Computed values

Formula & Space group & Method & Result \\
\hline
RbTl2BSe3 & P-1 & r2SCAN+rVV10 & cell volume per atom 28.6 Å³/atom \\
Na$_{2}$N$_{3}$Cl & C2/m & r2SCAN & cell volume per atom 17.2 Å³/atom \\
stannous iodide & Pmmn & rev-vdW-DF2 & magnetic moment per atom 0.00 μB/atom \\
Ca2MgGaN3 & Cm & LDA & maximum longitudinal piezoelectric stress coefficient e 0.65 C/m2; maximum longitudinal piezoelectric strain coefficient d 4.2 pC/N; largest longitudinal piezoelectric voltage constant (g$_{33}$,max) 23.1 mV m/N; max. piezoelectric d$_{shear}$ over all cuts 9.4 pC/N; hydrostatic piezoelectric coefficient d$_{h}$ 4.4 pC/N; maximum longitudinal thickness-mode coupling k_t² 1.4 % \\